{"compound": "cubic NbRhNi₄", "space_group": "F-43m", "system": "Co_Rh defect, on 1 of 4 sublattice sites", "method": "GGA-PBEsol", "remark": "doubtful: two programs disagree under PBEsol", "density of states within about 0.4 eV of the Fermi level [states/eV per atom]": 1.178, "net spin moment of the cell [μB]": 2.793, "largest spin moment on one atom [μB]": 1.451}
{"compound": "tetragonal MnFeSi₂", "space_group": "P4/mmm", "system": "Ru_Fe defect, on 1 of 8 sublattice sites", "method": "r²SCAN", "density of states within about 0.4 eV of the Fermi level [states/eV per atom]": 0.687}
{"compound": "tetragonal SrAgSi", "space_group": "I-4m2", "system": "neutral Nᵢ defect, simulation box of 30 atoms", "method": "HSE", "density of states within about 0.4 eV of the Fermi level [states/eV per atom]": 0.429}
{"compound": "tetragonal CrRu₅Si₄", "space_group": "P4/mmm", "system": "neutral V_Ru defect (site 2 of 3), simulation box of 40 atoms", "method": "GGA-PBEsol", "remark": "not the ground state", "density of states within about 0.4 eV of the Fermi level [states/eV per atom]": 0.468, "spin polarisation near the Fermi level [%]": 25.72, "net spin moment of the cell [μB]": 7.418, "largest spin moment on one atom [μB]": 1.846}